[binary-encounter-Bethe (BEB) theory on Hartree-Fock orbitals with an ωB97M-V threshold] gaseous AlBrI, name: bromoiodoaluminium (remark: not checked against measurements): Maxwell-averaged electron ionisation rate coefficient ⟨σv⟩ at Te = 2 eV = 6.9e-16 m³/s, Maxwell-averaged electron ionisation rate coefficient ⟨σv⟩ at Te = 3 eV = 4.7e-15 m³/s, Maxwell-averaged electron ionisation rate coefficient ⟨σv⟩ at Te = 5 eV = 2.6e-14 m³/s, Maxwell-averaged electron ionisation rate coefficient ⟨σv⟩ at Te = 10 eV = 1.1e-13 m³/s
[binary-encounter-Bethe (BEB) theory on Hartree-Fock orbitals with an ωB97M-V threshold] gaseous TaCl4(NEtMe), name: tetrachloro(ethylmethylamido)tantalum (remark: not checked against measurements; Hartree-Fock's electronic state may differ from DFT's): Maxwell-averaged electron ionisation rate coefficient ⟨σv⟩ at Te = 2 eV = 3.8e-16 m³/s, Maxwell-averaged electron ionisation rate coefficient ⟨σv⟩ at Te = 3 eV = 3.7e-15 m³/s, Maxwell-averaged electron ionisation rate coefficient ⟨σv⟩ at Te = 5 eV = 2.8e-14 m³/s, Maxwell-averaged electron ionisation rate coefficient ⟨σv⟩ at Te = 10 eV = 1.6e-13 m³/s
[binary-encounter-Bethe (BEB) theory on Hartree-Fock orbitals with an ωB97M-V threshold] gaseous PbMe4, name: tetramethyllead (remark: not checked against measurements; too low, as an outer core shell is left out): Maxwell-averaged electron ionisation rate coefficient ⟨σv⟩ at Te = 2 eV = 7.8e-16 m³/s, Maxwell-averaged electron ionisation rate coefficient ⟨σv⟩ at Te = 3 eV = 5.1e-15 m³/s, Maxwell-averaged electron ionisation rate coefficient ⟨σv⟩ at Te = 5 eV = 2.8e-14 m³/s, Maxwell-averaged electron ionisation rate coefficient ⟨σv⟩ at Te = 10 eV = 1.3e-13 m³/s
[binary-encounter-Bethe (BEB) theory on Hartree-Fock orbitals with an ωB97M-V threshold] gaseous B(OMe)2, name: dimethoxoboron (remark: not checked against measurements): Maxwell-averaged electron ionisation rate coefficient ⟨σv⟩ at Te = 2 eV = 3e-16 m³/s, Maxwell-averaged electron ionisation rate coefficient ⟨σv⟩ at Te = 3 eV = 1.9e-15 m³/s, Maxwell-averaged electron ionisation rate coefficient ⟨σv⟩ at Te = 5 eV = 1.1e-14 m³/s, Maxwell-averaged electron ionisation rate coefficient ⟨σv⟩ at Te = 10 eV = 6.1e-14 m³/s
[binary-encounter-Bethe (BEB) theory on Hartree-Fock orbitals with an ωB97M-V threshold] gaseous Hf(OEt)3, name: triethoxohafnium (remark: not checked against measurements; Hartree-Fock's electronic state may differ from DFT's): Maxwell-averaged electron ionisation rate coefficient ⟨σv⟩ at Te = 2 eV = 1.3e-15 m³/s, Maxwell-averaged electron ionisation rate coefficient ⟨σv⟩ at Te = 3 eV = 6.6e-15 m³/s, Maxwell-averaged electron ionisation rate coefficient ⟨σv⟩ at Te = 5 eV = 3.4e-14 m³/s, Maxwell-averaged electron ionisation rate coefficient ⟨σv⟩ at Te = 10 eV = 1.7e-13 m³/s
[binary-encounter-Bethe (BEB) theory on Hartree-Fock orbitals with an ωB97M-V threshold] gaseous InH3(PH3), name: trihydrido(phosphine)indium (remark: not checked against measurements): Maxwell-averaged electron ionisation rate coefficient ⟨σv⟩ at Te = 2 eV = 4.1e-16 m³/s, Maxwell-averaged electron ionisation rate coefficient ⟨σv⟩ at Te = 3 eV = 3e-15 m³/s, Maxwell-averaged electron ionisation rate coefficient ⟨σv⟩ at Te = 5 eV = 1.8e-14 m³/s, Maxwell-averaged electron ionisation rate coefficient ⟨σv⟩ at Te = 10 eV = 8.1e-14 m³/s
[binary-encounter-Bethe (BEB) theory on Hartree-Fock orbitals with an ωB97M-V threshold] gaseous ZrF4(NMe3), name: tetrafluoro(trimethylamine)zirconium (remark: not checked against measurements; Hartree-Fock's electronic state may differ from DFT's): Maxwell-averaged electron ionisation rate coefficient ⟨σv⟩ at Te = 2 eV = 9.3e-17 m³/s, Maxwell-averaged electron ionisation rate coefficient ⟨σv⟩ at Te = 3 eV = 1.1e-15 m³/s, Maxwell-averaged electron ionisation rate coefficient ⟨σv⟩ at Te = 5 eV = 1e-14 m³/s, Maxwell-averaged electron ionisation rate coefficient ⟨σv⟩ at Te = 10 eV = 7.6e-14 m³/s
[binary-encounter-Bethe (BEB) theory on Hartree-Fock orbitals with an ωB97M-V threshold] gaseous MoO2Et, name: ethyldioxomolybdenum (remark: not checked against measurements; Hartree-Fock's electronic state may differ from DFT's): Maxwell-averaged electron ionisation rate coefficient ⟨σv⟩ at Te = 2 eV = 2.3e-16 m³/s, Maxwell-averaged electron ionisation rate coefficient ⟨σv⟩ at Te = 3 eV = 1.8e-15 m³/s, Maxwell-averaged electron ionisation rate coefficient ⟨σv⟩ at Te = 5 eV = 1.3e-14 m³/s, Maxwell-averaged electron ionisation rate coefficient ⟨σv⟩ at Te = 10 eV = 7.1e-14 m³/s
[binary-encounter-Bethe (BEB) theory on Hartree-Fock orbitals with an ωB97M-V threshold] gaseous WO2(NH2), name: amidodioxotungsten (remark: not checked against measurements; Hartree-Fock's electronic state may differ from DFT's): Maxwell-averaged electron ionisation rate coefficient ⟨σv⟩ at Te = 2 eV = 1.4e-16 m³/s, Maxwell-averaged electron ionisation rate coefficient ⟨σv⟩ at Te = 3 eV = 1.3e-15 m³/s, Maxwell-averaged electron ionisation rate coefficient ⟨σv⟩ at Te = 5 eV = 9.2e-15 m³/s, Maxwell-averaged electron ionisation rate coefficient ⟨σv⟩ at Te = 10 eV = 5.3e-14 m³/s
[binary-encounter-Bethe (BEB) theory on Hartree-Fock orbitals with an ωB97M-V threshold] gaseous TiCl3(OMe), name: trichloro(methoxo)titanium (remark: not checked against measurements; Hartree-Fock's electronic state may differ from DFT's): Maxwell-averaged electron ionisation rate coefficient ⟨σv⟩ at Te = 2 eV = 1.8e-16 m³/s, Maxwell-averaged electron ionisation rate coefficient ⟨σv⟩ at Te = 3 eV = 2e-15 m³/s, Maxwell-averaged electron ionisation rate coefficient ⟨σv⟩ at Te = 5 eV = 1.7e-14 m³/s, Maxwell-averaged electron ionisation rate coefficient ⟨σv⟩ at Te = 10 eV = 9.9e-14 m³/s
[binary-encounter-Bethe (BEB) theory on Hartree-Fock orbitals with an ωB97M-V threshold] gaseous GeH2(NH2), name: amidodihydridogermanium (remark: not checked against measurements): Maxwell-averaged electron ionisation rate coefficient ⟨σv⟩ at Te = 2 eV = 4.2e-16 m³/s, Maxwell-averaged electron ionisation rate coefficient ⟨σv⟩ at Te = 3 eV = 2.5e-15 m³/s, Maxwell-averaged electron ionisation rate coefficient ⟨σv⟩ at Te = 5 eV = 1.3e-14 m³/s, Maxwell-averaged electron ionisation rate coefficient ⟨σv⟩ at Te = 10 eV = 5.6e-14 m³/s
[binary-encounter-Bethe (BEB) theory on Hartree-Fock orbitals with an ωB97M-V threshold] gaseous Mg(OH)(OMe), name: hydroxo(methoxo)magnesium (remark: not checked against measurements): Maxwell-averaged electron ionisation rate coefficient ⟨σv⟩ at Te = 2 eV = 2.6e-16 m³/s, Maxwell-averaged electron ionisation rate coefficient ⟨σv⟩ at Te = 3 eV = 2e-15 m³/s, Maxwell-averaged electron ionisation rate coefficient ⟨σv⟩ at Te = 5 eV = 1.2e-14 m³/s, Maxwell-averaged electron ionisation rate coefficient ⟨σv⟩ at Te = 10 eV = 6.2e-14 m³/s